{"formula": "intermetallic Nb7Co6", "sg": "R-3m", "xc": "DFT (r2SCAN)", "volume [A^3/atom]": 14.4}
{"formula": "praseodymium dodecaboride (PrB12)", "sg": "Fm-3m", "case": "(331) slab", "xc": "DFT (r2SCAN)", "E_vac − EF [eV]": 3.80}
{"formula": "Ta2VS6 (tantalum vanadium sulfide)", "sg": "Cm", "case": "(001) slab", "xc": "r2SCAN+rVV10", "surface energy σ [J m⁻²]": 0.18}
{"formula": "intermetallic Y2Cu2Ag(041) slab", "sg": "Cmmm", "xc": "r2SCAN+rVV10", "E_vac − EF [eV]": 3.50}
{"formula": "Nb5Te (niobium telluride)", "sg": "Cmmm", "xc": "DFT (r2SCAN)", "net magnetization [μB per atom]": 0.00}
{"formula": "AuGeAs", "sg": "C2", "xc": "hybrid DFT (HSE06)", "theoretical Eg [eV]": 0.48}
{"formula": "Bi3AlO6", "sg": "Cmc21", "xc": "hybrid DFT (HSE06)", "theoretical minimum vertical gap between the valence and conduction bands [eV]": 4.18, "bandgap calculated with spin–orbit coupling (SOC) [eV]": 3.28, "density ρ [g/cm3]": 8.05, "signed distance to the hull of all other phases (positive above) [meV per atom]": 89}
{"formula": "Ti5Sn2C3", "sg": "R-3m", "xc": "DFT (r2SCAN)", "elongation of the Wulff polyhedron": 1.22, "Wulff shape flatness": 1, "fraction of the Wulff shape covered by the predominant {hkl} family [%]": 42, "area-weighted mean surface energy from the Wulff construction [J m⁻²]": 1.826, "E_f of a 5 nm nanoparticle [eV/atom]": -0.647, "sphericity Ψ of the equilibrium particle shape": 0.91}
{"formula": "Mn5Ga2Ge", "sg": "I4/mmm", "xc": "DFT (r2SCAN)", "maximum local magnetic moment [Bohr magnetons]": 3.86, "saturation magnetization [T]": 0.00, "absolute DOS spin polarization at EF [%]": 0.00, "min(E_non-FM) − EFM [meV per magnetic atom]": -76}
{"formula": "CuGePS", "sg": "R3m", "case": "neutral Cu vacancy, Cu-rich", "xc": "DFT (r2SCAN)", "defect formation energy [eV]": 0.87}
{"formula": "B2 AgMg(110) slab", "sg": "Pm-3m", "case": "slab: large", "xc": "RPBE", "ΔE_ads(H2O) at the RPBE level [eV]": -0.35, "ΔE_ads(NH3) at the RPBE level [eV]": -0.51, "ΔE_H2O* − ΔE_NH3* calculated with RPBE [eV]": 0.155}
{"formula": "Cu2ZnO4 (copper zinc oxide)", "sg": "I41/amd", "xc": "hybrid DFT (HSE06)", "net magnetization [μB per atom]": 0.00}
{"formula": "Pt17WO36 (platinum tungsten oxide)", "sg": "P-3m1", "xc": "optB86b-vdW", "E_f [eV/atom]": -0.63}
{"formula": "BaSrBi3", "sg": "Pnna", "xc": "r2SCAN+rVV10", "E_f [eV/atom]": -0.90}
{"formula": "Ge4S9(111) slab", "sg": "Pca21", "xc": "r2SCAN+rVV10", "remark": "perhaps lowered by a distortion", "surface energy σ [J m⁻²]": 0.38}
{"formula": "AlVTa2Hf2C4", "sg": "P63/mmc", "xc": "DFT (r2SCAN)", "maximum local magnetic moment [Bohr magnetons]": 0.65, "saturation magnetization [T]": 0.00, "absolute DOS spin polarization at EF [%]": 0.00, "min(E_non-FM) − EFM [meV per magnetic atom]": -21}
{"formula": "intermetallic Ti3MoNi(010) slab", "sg": "Cmcm", "xc": "DFT (r2SCAN)", "remark": "on (010), with the saddle 0.71 eV below the gas", "r²SCAN barrier height Eb for dissociative chemisorption of gaseous H2O [eV]": 0.00}
{"formula": "Fe3CrV4O16", "sg": "P2/m", "case": "neutral Cr vacancy", "xc": "r2SCAN+U", "change in net magnetic moment per vacancy [Bohr magnetons]": 6}
{"formula": "Mg14AlSb (magnesium aluminum antimonide)", "sg": "P-6m2", "case": "(20-21) slab", "xc": "DFT (r2SCAN)", "surface energy σ [J m⁻²]": 0.67}
{"formula": "ordered Sr0.125Ca0.875Sn2O5", "sg": "Fmm2", "xc": "hybrid DFT (HSE06)", "theoretical Eg [eV]": 3.18}
{"formula": "K2TeO3", "sg": "P-3", "xc": "DFT (r2SCAN)", "self-trapping energy of the electron polaron [eV]": 0.63, "self-trapped electron level depth [eV]": 1.70, "energy level below the CBM of an electron self-trapped on Te [eV]": 1.70}
{"formula": "Sc2In2S (scandium indium sulfide)", "sg": "R-3m", "case": "(10-14) slab", "xc": "DFT (r2SCAN)", "r2SCAN-calculated energy of nondissociative adsorption of NH3 [eV]": -1.00}
{"formula": "CaCr2F12 (calcium chromium fluoride)", "sg": "R-3", "xc": "r2SCAN+rVV10", "energy barrier for interlayer sliding [meV/Å²]": 1.77, "interlayer slip barrier (harder-to-shear interface if there are two) [meV/Å²]": 1.77}
{"formula": "GaTi3C2 MAX phase", "xc": "DFT (LDA)", "shear modulus G [GPa]": 140, "E-modulus [GPa]": 335}